Simulation summary

Hf3Mn2Si3 [Cmcm] by r²SCAN -> max. atomic-sphere spin moment ms 2.74 μ_B, total energy of the lowest non-AM ordering minus that of the lowest AM ordering -36 meV per magnetic atom
CrTaP₄ [Cm, no. 8] by r²SCAN -> max. atomic-sphere spin moment ms 1.53 μ_B
Rh₅CoMo₂ [Amm2, no. 38] by r²SCAN -> max. atomic-sphere spin moment ms 1.82 μ_B
RuBrF3 [Cmmm] by r²SCAN+rVV10 -> max. atomic-sphere spin moment ms 1.08 μ_B
MnZn₂Se₃ [Cc, no. 9] by r²SCAN -> max. atomic-sphere spin moment ms 4.26 μ_B, total energy of the lowest non-AM ordering minus that of the lowest AM ordering -1.8 meV per magnetic atom
Na6MnCl8 [Fm-3m] by r²SCAN+U -> max. atomic-sphere spin moment ms 4.52 μ_B
Pd₄Ni₃V₂ [C2/m, no. 12] by r²SCAN -> max. atomic-sphere spin moment ms 0.92 μ_B
CrKRb₂H₆ [Fm3̄m, no. 225] by r²SCAN -> max. atomic-sphere spin moment ms 2.17 μ_B
AlNiZnO₄ [C2/c, no. 15] by r²SCAN+U -> max. atomic-sphere spin moment ms 1.00 μ_B, average spin splitting within 1 eV below the valence band maximum 0.070 eV, splitting between spin-up and spin-down bands averaged over the bottom 1 eV of empty states 0.078 eV, total energy of the lowest non-AM ordering minus that of the lowest AM ordering 1.5 meV per magnetic atom
GaCo₂La₂C [Immm, no. 71] by r²SCAN -> max. atomic-sphere spin moment ms 0.74 μ_B
Al₅Co₆Fe [Cmmm, no. 65] by r²SCAN -> max. atomic-sphere spin moment ms 3.03 μ_B
RhPdTlF₆ [P312, no. 149] by r²SCAN -> max. atomic-sphere spin moment ms 1.41 μ_B
V8Sn [I4/mmm] by r²SCAN -> max. atomic-sphere spin moment ms 0.46 μ_B
CaMn2O4 [Fddd] by r²SCAN+U -> max. atomic-sphere spin moment ms 3.30 μ_B, average spin splitting within 1 eV below the valence band maximum 0.088 eV, splitting between spin-up and spin-down bands averaged over the bottom 1 eV of empty states 0.028 eV, total energy of the lowest non-AM ordering minus that of the lowest AM ordering 2.3 meV per magnetic atom; vs measured: CaMn2O4 (orthorhombic, Pbcm): ordered moment = 3.6 μB (for Mn, 4.2 K)
Gd₂H₂I₃Cl [P3m1, no. 156] by r²SCAN+rVV10 -> max. atomic-sphere spin moment ms 6.88 μ_B
Y₁₀Sb₃Te₃ [P6̄2m, no. 189] by r²SCAN+rVV10 -> max. atomic-sphere spin moment ms 0.19 μ_B
Co₃O₂F₄ [P2₁/c, no. 14] by r²SCAN+U -> max. atomic-sphere spin moment ms 2.80 μ_B, average spin splitting within 1 eV below the valence band maximum 0.036 eV, splitting between spin-up and spin-down bands averaged over the bottom 1 eV of empty states 0.024 eV, total energy of the lowest non-AM ordering minus that of the lowest AM ordering 12 meV per magnetic atom
HfMn4P2 [P42/mnm] by r²SCAN -> max. atomic-sphere spin moment ms 2.28 μ_B, average spin splitting within 1 eV below the valence band maximum 0.078 eV, splitting between spin-up and spin-down bands averaged over the bottom 1 eV of empty states 0.080 eV, highest degree of spin polarisation of an electric current 34 %, total energy of the lowest non-AM ordering minus that of the lowest AM ordering 8.4 meV per magnetic atom
Li2CuHgF6 [P21/c] by r²SCAN+U -> max. atomic-sphere spin moment ms 0.80 μ_B, total energy of the lowest non-AM ordering minus that of the lowest AM ordering -0.6 meV per magnetic atom
CsCl-type HgCe [Pm3̄m, no. 221] by r²SCAN -> max. atomic-sphere spin moment ms 1.24 μ_B
TcKH₂Br₈ [P1̄, no. 2] by r²SCAN+rVV10 -> max. atomic-sphere spin moment ms 2.03 μ_B
V₆Zr₂Sb₉ [P4/nmm, no. 129] by r²SCAN -> max. atomic-sphere spin moment ms 1.74 μ_B, average spin splitting within 1 eV below the valence band maximum 0.026 eV, splitting between spin-up and spin-down bands averaged over the bottom 1 eV of empty states 0.021 eV, total energy of the lowest non-AM ordering minus that of the lowest AM ordering -8.7 meV per magnetic atom
GaRuFeTi [I4̄m2, no. 119] by r²SCAN -> max. atomic-sphere spin moment ms 1.91 μ_B
Ti₃CrTe₈ [R3̄m, no. 166] by r²SCAN+rVV10 -> max. atomic-sphere spin moment ms 2.99 μ_B
Pt₃Pd₂V₃ [Immm, no. 71] by r²SCAN -> max. atomic-sphere spin moment ms 1.70 μ_B
RuLaSr₂O₆ [P2₁/c, no. 14] by r²SCAN -> max. atomic-sphere spin moment ms 1.63 μ_B, average spin splitting within 1 eV below the valence band maximum 0.020 eV, splitting between spin-up and spin-down bands averaged over the bottom 1 eV of empty states 0.012 eV, total energy of the lowest non-AM ordering minus that of the lowest AM ordering 0.0 meV per magnetic atom
IrNbTi₂ [Ama2, no. 40] by r²SCAN -> max. atomic-sphere spin moment ms 0.33 μ_B
Co₆Zn₂Sr₁₂O₂₅ [C2/m, no. 12] by r²SCAN+U -> max. atomic-sphere spin moment ms 2.78 μ_B, total energy of the lowest non-AM ordering minus that of the lowest AM ordering -67 meV per magnetic atom
NbCo2Ir [Ama2] by r²SCAN -> max. atomic-sphere spin moment ms 1.33 μ_B, total energy of the lowest non-AM ordering minus that of the lowest AM ordering -40 meV per magnetic atom
ZnIrCoTi [F4̄3m, no. 216] by r²SCAN -> max. atomic-sphere spin moment ms 1.14 μ_B
RuS₂O₈ [C2/m, no. 12] by r²SCAN+rVV10 -> max. atomic-sphere spin moment ms 1.10 μ_B
Co2TiIn [P4/mmm] by r²SCAN -> max. atomic-sphere spin moment ms 1.30 μ_B